Calculated properties

Q: What does r²SCAN+D3(BJ)-ATM give for CuAu-ordered Ga₂SbAs in P4̄m2 (remark: doubtful: it includes the strain energy of another functional's geometry)?
A: The E_form is -0.28 eV per atom.

Q: What does PET-OMat-S (machine-learned potential) give for Fe₆SnGeC₂ in P4/mmm?
A: The E_form is 0.00 eV per atom.

Q: What does LAK give for TaNbO₄ in P4̄2₁m (remark: doubtful: it includes the strain energy of another functional's geometry)?
A: The E_form is -2.89 eV per atom.

Q: What does PBEsol give for TaNb₂P₃ in Immm?
A: The E_form is -0.65 eV per atom.